Calculated properties

According to r2SCAN, C on O's site with added H near the interface of amorphous SiO2 on amorphous InGaZnO4 (model 2) (1.9 Å into the amorphous InGaZnO4 from interface 1) (remark: one site in one model; one charge is only metastable; the glass itself may hold the carrier; its depth differs with its charge; the same calculation in HSE06 missed its lab check) has a thermodynamic transition level ε(+1/0) relative to the valence band maximum of amorphous InGaZnO4 of 1.87 eV.